compound & symmetry & functional & remark & theoretical E$_g$^dir [eV] \\
\hline
Sr$_6$CTeCl$_6$ & P4/mmm & r2SCAN0 & doubtful & 0.578 \\